Simulation summary

Compound, Case, Functional, Remark, Result
SiF4 adsorbed on amorphous Si3N4 with 4.3 NH2 and 4.3 NH per nm², "coverage 0.86 per nm², reacted: split into SiF3 (on N) and F (on Si), 1 Si-F bond opened", r2SCAN+rVV10, "not checked against measurements; one small patch, and a learned potential made the glass; the surface is metastable, as it has a lower form; other products may be lower", reactive adsorption energy relative to the gas-phase molecule (negative = exothermic) -1.27 eV
SiN(C(CH3)(NCH3))(CH3) fragment on the NiSi2(111) surface terminated by Si, -, r2SCAN+rVV10//rev-vdW-DF2, the same calculation in rev-vdW-DF2 missed its lab check, "reaction energy of formation from gaseous CH4, NH3, SiH4 and H2 3.72 eV"
amorphous SiO2 with 4.1 OH per 100 Å² of surface, "reaction [C5H13O2Si]* + Ru(chd)(CO)3 → [C5H13O2Si]Ru(chd)(CO)2* + CO (Ru(chd)(CO)3 = tricarbonyl(1,3-cyclohexadiene)ruthenium) at a full inhibitor layer of trimethoxy(propyl)silane (bound by Si(nPr)(OMe)3 + H* → SiC5H13O2* + CH4O; 2.8 per nm²), less one molecule per cell,, A = 1.45 nm², P = 10 Pa", transition-state theory on rev-vdW-DF2//r2SCAN+rVV10, not checked against measurements; an unconfirmed saddle; one patch of a glass that a learned potential made; the slab has a lower form; with estimated vibrations, log10 of the forward rate constant from the adsorbed state (s⁻¹) at 250 °C -5.5
amorphous In-Ga-O with In:Ga = 1:1, "O atom (neighbours Ga at 1.93 Å (which has 5 O), In at 2.02 Å (5 O), In at 2.13 Å (6 O)), pristine, quenched model 3, 1 eV broadening, energies calibrated against the measured ZnO peak", r2SCAN with half a core hole, such values missed their lab check; a learned potential made the glass, leading-edge position of the O K-edge XAS at σ_abs = 0.25 Mb 531.55 eV; centre of gravity of the oxygen K-edge X-ray absorption spectrum over 528–548 eV 538.75 eV; O K-edge NEXAFS peak position (1st of 4) 533.1 eV; energy of the 2nd of 4 peaks in the O K-edge XANES 535.4 eV; energy of the 3rd of 4 absorption maxima at the oxygen K edge 541.2 eV; location of the 4th of 4 maxima in the O K-edge absorption cross-section 543.4 eV